{"compound": "cubic Zr3In", "space_group": "Pm-3m", "system": "cell and coordinates from the r²SCAN meta-GGA", "method": "r2SCAN + SOC", "ρ₀λ product (constant mean free path approximation) [×10⁻¹⁶ Ω m²]": 14.9}
{"compound": "the gas-phase dissociative electron attachment e⁻ + SnF(dmamp) → Sn(dmamp) + F⁻", "system": "dmamp: 1-dimethylamino-2-methyl-2-propoxo", "method": "B2GP-PLYP-D3(BJ)//ωB97X-D3(BJ)", "remark": "not checked against measurements", "thermochemical threshold at 0 K [eV]": 2.12}